Calculated properties

Compound; Symmetry; lab value; Theory; Result
K2OsO2Cl4; #139; -; r2SCAN+rVV10; calculated band gap 2.02 eV
Rb3As7; R3m; -; HSEsol; calculated band gap 1.65 eV
cuprous bromide-IV; -; CuBr (zinc blende, F-43m): band gap = 3.05 eV (298 K); DFT-HSE06; calculated band gap 2.48 eV
BaLa3Fe4O12; #155; -; r2SCAN+U; volume 12.2 Å³ per atom